{"formula": "rock-salt ZrN", "sg": "Fm-3m", "case": "(110) surface, 9.7 Å film", "xc": "HSE06", "work function Φ [eV]": 2.42, "lab value": "ZrN (Fm-3m): work function = 3.9 eV"}
{"formula": "PdF3", "sg": "P321", "case": "(10-10)-oriented surface, t_film = 10.9 Å", "xc": "r²SCAN+SOC", "work function Φ [eV]": 8.12}
{"formula": "NaCl-type PuAs", "case": "(001)-oriented surface, t_film = 11.5 Å", "xc": "PBEsol", "work function Φ [eV]": 3.77}
{"formula": "Au3In4Sb2", "sg": "Immm", "case": "(010) surface, 7.0 Å film", "xc": "r²SCAN", "remark": "doubtful: the cell's symmetry or starting geometry may have kept it from a lower structure", "work function Φ [eV]": 4.31}
{"formula": "FeSi", "case": "thin film exposing the (110) face, ca. 14 Å thick, outermost iron exchanged for osmium", "xc": "HISS", "work function Φ [eV]": 4.97}
{"formula": "Ti2PtSi2", "sg": "P4/mbm", "case": "(100) surface, 12.4 Å film", "xc": "HSE06", "work function Φ [eV]": 3.89}
{"formula": "MnPdP", "sg": "P4/nmm", "case": "(100)-oriented surface, t_film = 5.4 Å", "xc": "PBEsol", "work function Φ [eV]": 4.50}
{"formula": "AuAl", "sg": "P63/mcm", "case": "(0001)-oriented surface, t_film = 7.1 Å", "xc": "PBEsol", "work function Φ [eV]": 4.68}
{"formula": "Lu2Pt", "sg": "Pnma", "case": "(010)-oriented surface, t_film = 9.2 Å", "xc": "r²SCAN+SOC", "work function Φ [eV]": 3.28}
{"formula": "MgRh2Zn2", "case": "thin film exposing the (100) face, ca. 14 Å thick, in the ordered crystal's own setting, outermost Zn sites occupied by In", "xc": "HSE06", "work function Φ [eV]": 3.99}
{"formula": "Y2CuAs2", "sg": "P63/mmc", "case": "(11-20) surface, 6.1 Å film", "xc": "SOGGA", "work function Φ [eV]": 3.52}
{"formula": "BaMgAg", "sg": "Pnma", "case": "(001)-oriented surface, t_film = 17.9 Å", "xc": "r²SCAN", "work function Φ [eV]": 2.22}